Calculated properties

G0W0 with the Bethe-Salpeter equation (from r2SCAN) gives ilmenite-type MgO₃Sn (remark: estimated for the indirect exciton, with the direct one at 5.20 eV) a theoretical G0W0+BSE optical gap of 4.99 eV. In experiments on MgO3Sn (phase not stated), the optical gap is 3.38 eV (film, direct allowed, spray-deposited from 1:1 Mg:Sn solution, annealed at 500 C, Tauc plot).
G0W0 with the Wannier-Mott model (from r2SCAN) predicts that Ag₃PSe₄ (No. 31) (remark: estimated for the indirect exciton, with the direct one at 1.61 eV, and with the binding by the Wannier-Mott model) has a theoretical G0W0+BSE optical gap of 1.42 eV.
G0W0 with the Bethe-Salpeter equation (from r2SCAN) gives scheelite-type GeO₄Zr (remark: estimated for the indirect exciton, with the direct one at 5.78 eV) a theoretical G0W0+BSE optical gap of 5.63 eV.
G0W0 with the Bethe-Salpeter equation (from r2SCAN) predicts that Li₆O₇Si₂ (No. 113) (remark: estimated for the indirect exciton, with the direct one at 7.31 eV) has a theoretical G0W0+BSE optical gap of 7.12 eV.
G0W0 with the Bethe-Salpeter equation (from r2SCAN) gives O₇Rb₆Si₂ (No. 14) a theoretical G0W0+BSE optical gap of 5.39 eV, a lowest zero-momentum exciton energy EX (G0W0/BSE) of 5.39 eV and a theoretical electron–hole binding energy counted in the optical gap E_opt of 0.78 eV.
G0W0 with the Bethe-Salpeter equation (from r2SCAN) predicts that Ga₂O₇Si₂ (No. 14) (remark: estimated for the indirect exciton, with the direct one at 6.64 eV) has a theoretical G0W0+BSE optical gap of 6.54 eV.
G0W0 with the Bethe-Salpeter equation (from r2SCAN) predicts that C₁₅H₈O₂NF₃ (No. 9) has a theoretical G0W0+BSE optical gap of 3.45 eV, a lowest zero-momentum exciton energy EX (G0W0/BSE) of 3.45 eV, a theoretical electron–hole binding energy counted in the optical gap E_opt of 2.09 eV and a lowest singlet exciton binding energy based on G0W0 quasiparticle energies of 2.09 eV.
G0W0 with the Wannier-Mott model (from r2SCAN) gives ZnBe3Se4 (P-43m) (remark: with the binding by the Wannier-Mott model) a theoretical G0W0+BSE optical gap of 4.14 eV and a lowest zero-momentum exciton energy EX (G0W0/BSE) of 4.14 eV.